First-principles data

Sc2AuZn [No. 59] by r2SCAN -> volume per atom 18.8 Å³/atom
Pt2NbAl [No. 123] by r2SCAN -> volume per atom 15.2 Å³/atom
LiAgRhCl6 [No. 163] by r2SCAN -> volume per atom 21.1 Å³/atom
HfCrGe [No. 139] by r2SCAN -> volume per atom 16.8 Å³/atom
Y2CoCu [No. 38] by r2SCAN -> volume per atom 21.0 Å³/atom
SrCu2S2 [No. 139] by r2SCAN -> volume per atom 17.8 Å³/atom
ZrI2Br [No. 40] by r²SCAN+rVV10 -> volume per atom 36.0 Å³/atom
HfCoSi [Cmcm] by r2SCAN -> volume per atom 14.2 Å³/atom